Q: What does N12 give for CdMg$_{4}$O$_{5}$ (I$\bar{4}$, No. 82)?
A: The median energy of the optical transitions is 8.130 eV.